DFT results

[LDA] trigonal calcium bismuth oxide (CaBi2O6) in P-31m, (11-20) surface plane, 5.5 Å thick (remark: doubtful: it includes the strain energy of another functional's geometry): specific surface energy = 1.23 J m-2
[HSE12s] (100) tetragonal ordered In0.4Ga0.4Al0.2Sb surface in I-4m2, 8.9 Å thick (remark: doubtful: it includes the strain energy of another functional's geometry): specific surface energy = 0.51 J m-2
[r²SCAN] orthorhombic titanium niobium oxide (TiNbO4) in Pmma, (100) surface plane, 7.8 Å thick: specific surface energy = 0.54 J m-2
[PET-OMat-S (machine-learned potential)] (110) tetragonal Ti-Nb compound TiNb surface in P4/nmm, 9.2 Å thick: specific surface energy = 1.66 J m-2
[HSE06] hexagonal tantalum cobalt germanide (TaCo6Ge6) in P6/mmm, (10-11) surface plane, 11.2 Å thick (remark: doubtful: it includes the strain energy of another functional's geometry): specific surface energy = 1.88 J m-2
[PBEsol] BaAl2Te4 in P4/nbm, (101) surface, 13.1 Å film: specific surface energy = 0.49 J m-2
[LDA] (010) orthorhombic Ge2 Nb1 O6 Y1 surface in Amm2, 9.3 Å thick (remark: doubtful: it includes the strain energy of another functional's geometry): specific surface energy = 0.83 J m-2
[vdW-DF-cx] orthorhombic cobalt nickel silicide (CoNiSi) in Pnma, (110) surface plane, 5.9 Å thick (remark: doubtful: it includes the strain energy of another functional's geometry): specific surface energy = 2.96 J m-2